Simulation summary

transition-state theory on rev-vdW-DF2//r2SCAN+rVV10 predicts that the reaction EtSH → SEt* + H* (by S-H scission; EtSH = ethanethiol) on bare W(110) (1.13 nm² cell, gas at 10 Pa) (remark: this method missed its lab check on sticking probabilities; an upper limit; no saddle was found) has a lg(r_net / s⁻¹) per site, competing pathways excluded, T = 150 °C of 4.5, a lg(r_net / s⁻¹) per site, competing pathways excluded, T = 250 °C of 4.5, a lg(r_net / s⁻¹) per site, competing pathways excluded, T = 350 °C of 4.4 and a lg(r_net / s⁻¹) per site, competing pathways excluded, T = 450 °C of 4.4.
HSE06-D3(BJ)//r2SCAN+rVV10 gives the reaction O-H* + MoO2Cl2 → O-MoO2Cl* + HCl at a full inhibitor layer of butylphosphonic acid (bound by BuPO3H2 + OH* → PC4H10O3* + H2O; 4.5 per nm²), less one molecule per cell, on hydroxylated m-ZrO2(-111) with 4.5 bridging OH/nm² (1.33 nm² surface unit cell) (remark: not checked against measurements; from a constrained structure, not a true saddle; the reference layer relaxed to a lower form) a saddle-point energy relative to the isolated reactants of 0.17 eV, an E_a from the adsorbed state of 1.19 eV and a transition-state energy difference between the inhibited and uninhibited surfaces (inhibited − uninhibited, each at its best site) of 2.50 eV.
r2SCAN+rVV10 predicts that a 4-atom Au cluster on single-layer hexagonal BN (minimum-energy piled-up or vertical arrangement) has a minimum intra-cluster Au-Au bond length of 2.51 Å, a nearest-neighbor distance to a surface N atom of 2.22 Å, a Bader charge transfer from the cluster to the support (positive when the cluster loses electrons) of -0.14 e, a cluster net spin magnetic moment from Hirshfeld analysis of 0.0 μ_B and a binding energy of the cluster to the surface, relative to the free cluster in the same frozen geometry (positive if bound) of 1.63 eV.
r2SCAN+rVV10 gives a single Ru adatom on free-standing pristine graphene under 2% biaxial tensile strain (relaxed adsorption geometry) a q_Bader(Ru) of 0.49 e, a Hirshfeld atomic spin moment, Ru of 1.72 μ_B, a net magnetic moment (spin) of 2 μ_B and a d_min(Ru–C) of 2.24 Å.